crystal & space group & case & theory & remark & result \\
\hline
Rb6Au2Se & R-3m & - & r2SCAN+rVV10 & - & heat of formation -0.41 eV/atom \\
CdP4 & P2_1/c & - & the RPA on a reaction (on r2SCAN's orbitals, with some energies from r2SCAN) & with the correction of another form of a product & RPA energy release (−ΔE) for the O2 uptake reaction 6.25 eV per molecule \\
MnNiAl2(110) & P4/mmm & - & DFT-r2SCAN & - & electron work function 4.59 eV \\
AgPtO2(100) & P2/m & - & DFT-r2SCAN & may be polar & E_surf 0.95 J/m² \\
Sb2Se2S & R-3m & - & rVV10 & - & heat of formation -0.27 eV/atom \\
Li2Cu2ZrSe4 & I-42m & - & DFT-r2SCAN & - & volume per atom 22.8 A^3/atom \\
CoTa3S6 & P6_322 & - & DFT-r2SCAN & - & volume per atom 17.4 A^3/atom \\
TiVO4 & C2221 & - & r2SCANh & - & magnetic moment per atom 0.17 μB per atom \\
RbZnSn3(021) & Cmcm & - & DFT-r2SCAN & - & E_surf 0.41 J/m² \\
Mn4Al11 & P-1 & (10-2) surface & DFT-r2SCAN & - & E_surf 1.54 J/m² \\
Mo2Mn3Si & P6_3/mmc & - & DFT-r2SCAN & - & largest atomic magnetic moment 2.46 Bohr magnetons; volume magnetization μ_0M 0.00 T; abs((N_↑ − N_↓)/(N_↑ + N_↓)) at E_F 0.00 %; energy gain of the FM state over the most stable alternative spin configuration -52 meV per magnetic atom \\
Mn3Co(131) & Cmcm & - & DFT-r2SCAN & - & electron work function 3.84 eV \\